[HSE06-D3(BJ)//r²SCAN+rVV10] amorphous HfO2 with 6.7 OH per nm², carrying the product of O-H* + RuCpEt(CO)2 → O-RuEt(CO)2* + CpH, reaction RuEt(CO)2* + H2 → RuH(CO)2* + C2H6, 1.19 nm² supercell (remark: not checked against measurements; one patch of a glass that a learned potential made; the precursor's own reaction is doubtful): transition-state energy relative to the separated reactants = 0.33 eV, largest barrier from a minimum on the path itself = 0.27 eV, energy of the adsorbed products relative to the separated reactants = -0.82 eV, reaction energy from the separated reactants to the separated products = -0.80 eV
[transition-state theory on optB88-vdW//r²SCAN+rVV10] amorphous InGaZnO4 with 6.9 OH per nm², reaction MoOCl4 → MoOCl3* + Cl*, 1.16 nm² cell, gas at 10 Pa (remark: r2SCAN+rVV10 missed its lab check on sticking probabilities; a higher saddle may lie on the way; one patch of a glass that a learned potential made; other bonds change too; the slab has a lower form): log10(k_rev/s⁻¹) at 250 °C = 10.6
[transition-state theory on r²SCAN+rVV10] bare (111) face of copper, reaction SiH3(NSi2H6) → SiH2(NSi2H6)* + H* at a full inhibitor layer of butanethiol (bound by BuSH → C4H9S* + ½ H2; 6.1 per nm²), in-plane cell area 1.48 nm², pressure of the gas 10 Pa (remark: not checked against measurements; a surface atom is drawn up, over an unknown barrier; from a constrained structure, not a true saddle; with estimated vibrations): Arrhenius activation energy referenced to the adsorbed state at 250 °C = 3.04 eV, log10(A / s⁻¹) for the reaction from the adsorbed state at 250 °C = 10.0, log10 of the rate constant from the adsorbed state in s⁻¹ at 250 °C = -19.4, log10 of the reactive sticking coefficient at 250 °C = -33.8
[r²SCAN+rVV10] amorphous SiO2 with 4.1 OH/nm², reaction O-[C10H23Si]* + HfCl4 → O-HfCl3* + [C10H23Si]Cl at a full inhibitor layer of (dimethylamino)dimethyl(octyl)silane (bound by SiMe2(nOct)(NMe2) + H* → SiC10H23* + C2H7N; 2.8 per nm²), less one molecule per cell,, 1.45 nm² supercell (remark: an unconfirmed saddle; one patch of a glass that a learned potential made; the reference layer relaxed to a lower form; the slab has a lower form): Bader charge of the reacting O atom at the transition state = -1.55 e, Bader charge of the reacting Si atom at the transition state = 2.82 e, Bader charge of the reacting Hf atom at the transition state = 2.56 e, Bader charge of the reacting Cl atom at the transition state = -0.66 e
[optB88-vdW//r²SCAN+rVV10] amorphous WO3 with 4.1 OH per nm² (a model of tungsten's native oxide), carrying the product of O-H* + Mo(NMe2)4 → O-Mo(NMe2)3* + HNMe2, H2 adsorbed, 1.46 nm² supercell (remark: not checked against measurements; one patch of a glass that a learned potential made; the precursor's own reaction is doubtful): molecular adsorption energy (negative if bound) = -0.10 eV
[transition-state theory on r²SCAN+rVV10] model of the native oxide film on cobalt, wurtzite CoO(0001) with bridging OH at a surface density of 5.7 nm⁻², reaction [C2H5O]* + Ru(tmm)(CO)3 → [C2H5O]Ru(tmm)(CO)2* + CO (Ru(tmm)(CO)3 = tricarbonyl(trimethylenemethane)ruthenium) at a full inhibitor layer of ethanol (bound by EtOH + OH* → C2H5O* + H2O; 5.7 per nm²), less one molecule per cell,, in-plane cell area 1.40 nm², pressure of the gas 10 Pa (remark: not checked against measurements; from a constrained structure, not a true saddle; other bonds change too; the final products' energy is unknown; with estimated vibrations): log10 of the net rate per site in s⁻¹ at 150 °C, ignoring competing reactions = -32.5, log10 of the net rate per site in s⁻¹ at 250 °C, ignoring competing reactions = -26.4, log10 of the net rate per site in s⁻¹ at 350 °C, ignoring competing reactions = -22.2
[transition-state theory on r²SCAN+rVV10] amorphous MoO3 slab with a surface OH density of 4.1 per nm², modeling the native oxide on molybdenum, reaction O-[C4H12NSi]* + Ru(EtCp)2 → O-Ru(EtCp)* + [C4H12NSi]EtCp (Ru(EtCp)2 = bis(ethylcyclopentadienyl)ruthenium) at a full inhibitor layer of bis(dimethylamino)dimethylsilane (bound by SiMe2(NMe2)2 + H* → SiC4H12N* + C2H7N; 2.0 per nm²), less one molecule per cell,, in-plane cell area 1.46 nm², pressure of the gas 10 Pa (remark: not checked against measurements; from a constrained structure, not a true saddle; its electronic state is in doubt; one patch of a glass that a learned potential made; the adsorbed precursor is ionized, so this holds only at about one per cell; with estimated vibrations): log10(A / s⁻¹) for the reaction from the adsorbed state at 250 °C = 13.5, log10 of the rate constant from the adsorbed state in s⁻¹ at 250 °C = -19.9
[transition-state theory on rev-vdW-DF2//r²SCAN+rVV10] bare (0001) face of cobalt, reaction MoO2Cl2 → MoO2Cl2* (between the inhibitors) at a full inhibitor layer of butanal (bound by butanal → C4H7O* + ½ H2; 6.1 per nm²), less one molecule per cell,, in-plane cell area 1.47 nm², pressure of the gas 10 Pa (remark: not checked against measurements; from a constrained structure, not a true saddle; the inhibitors move aside, over an unknown barrier; the reference layer relaxed to a lower form; the top may be a constrained point on the way into the layer; with estimated vibrations): Arrhenius activation energy referenced to the adsorbed state at 400 °C = 0.74 eV, log10 of the rate constant from the adsorbed state in s⁻¹ at 400 °C = 6.6, log10(k_rev/s⁻¹) at 400 °C = 0.4, log10(forward TOF / s⁻¹) at 400 °C, without the back reaction = -3.9